LaNiRuGe2 (I-4m2), (100) surface, 8.1 Å film by r²SCAN+rVV10 (remark: doubtful: the cells may differ in a second way, such as a distortion that only some of them made, so their differences needn't come from the stated change) => N(E) within ~0.2 eV of EF 0.527 states/eV per atom
tetragonal Pt2CuAl(100) slab (I4/mmm), film thickness 4.0 Å by r²SCAN+SOC => specific surface energy 2.00 J/m²
Au8In (C2/m), (100) surface, 8.6 Å film by HSE06 => WF 4.94 eV
trigonal Ba2CdZnO2S2 (P3m1) by HISS => theoretical direct band gap 3.707 eV
orthorhombic ordered W0.25Mo0.75Se2 (Imm2) by optB88-vdW => theoretical maximum gap around the Fermi energy 0.890 eV, theoretical HOMO-LUMO energy gap ΔEHL 0.890 eV
L12 Pt3In(111) slab, film thickness 9.2 Å by TM => WF 4.91 eV
Cs2SrSn2Se4 (C2/m), neutral Sn-on-Se antisite (7-fold site), 27-atom cell by PBEsol => total spin magnetic moment of the cell 2 Bohr magnetons, max. atomic spin moment ms 0.567 Bohr magnetons
cubic NbFeIrAl(110) slab (F-43m), film thickness 4.3 Å by HSE06 => net magnetic moment μ 0.31 μB/atom
tetragonal VCo3Ga2 (P4/mmm) by PBEsol (remark: without LO-TO splitting) => ω_max(Γ) 302 cm^-1
rhombohedral Ta2W3Mo2 (R-3m) by PET-OMat-S (machine-learned potential) => bulk modulus K 253 GPa
monoclinic GaAl4P4As(010) slab (Cm), film thickness 5.8 Å by HSE06 => E_vac − E_CBM 4.91 eV
trigonal Nb2W3Mo4(11-20) slab (P-3m1), film thickness 6.7 Å by r²SCAN+SOC (remark: doubtful: it includes the strain energy of another functional's geometry) => specific surface energy 3.20 J/m²
UOS (P4/nmm), P substituting for S, 1 in 8 by PBEsol (remark: doubtful) => N(E) within ~0.4 eV of EF 1.757 states/eV per atom, DOS spin polarization near EF 87.47 %
tetragonal Hf4Mn2Ir4NiPtAl4 (I-42m) by LDA => N(E) within ~0.4 eV of EF 0.495 states/eV per atom
rhombohedral SbP3 (R3) by r2SCAN => elastic modulus C44 34.23 GPa, ν (Hill average) 0.285, longitudinal acoustic velocity (polycrystalline average) 3.968 km/s, shear sound speed (polycrystalline) 2.175 km/s, Debye temperature from elastic constants 253.4 K
trigonal Ca2Au2PSb (P3m1), V_Ca⁰ defect (site 2 of 2), supercell size: 24 atoms by optB88-vdW (remark: doubtful) => N(E) within ~0.4 eV of EF 0.310 states/eV per atom
orthorhombic Mg3Ga2Al(010) slab (Ibam), film thickness 7.1 Å by PBEsol => specific surface energy 0.72 J/m²
monoclinic BaGe3Se4 (Pm) by B3PW91 (remark: doubtful: the step to a band edge, which was taken from another method's bands, may not hold here) => theoretical maximum gap around the Fermi energy 1.379 eV, theoretical HOMO-LUMO energy gap ΔEHL 1.379 eV
hexagonal Bi2Si3O9 (P63/m), Br_O defect (next to 2 Si), 1 in every 18 substituted by PBEsol => theoretical maximum gap around the Fermi energy 2.926 eV, theoretical HOMO-LUMO energy gap ΔEHL 0.000 eV
tetragonal Fe5Ga2Al (I4/mmm) by PBEsol+DMFT => max. long-lived d moment (PM state) 2.195 Bohr magnetons, largest equal-time local magnetic moment of any d shell 2.533 Bohr magnetons
monoclinic In4Al3P4As3 (Cm), Ge_P defect (site 3 of 4), 1 in every 12 substituted by HSE06 (remark: doubtful: it includes the strain energy of another functional's geometry) => substitutional energy 2.10 eV
rhombohedral ZrTi4N2 (R-3m), V_Zr⁰ defect, 28-atom cell, μi = μi(pure element) by HSE06 (remark: doubtful: it includes the strain energy of another functional's geometry) => defect formation enthalpy ΔHf 1.07 eV
cubic RhZnSb(110) slab (F-43m), film thickness 17.1 Å by MVS => WF 4.66 eV
orthorhombic VNiGe(001) slab (Pnma), film thickness 14.0 Å by r2SCAN => specific surface energy 2.16 J/m²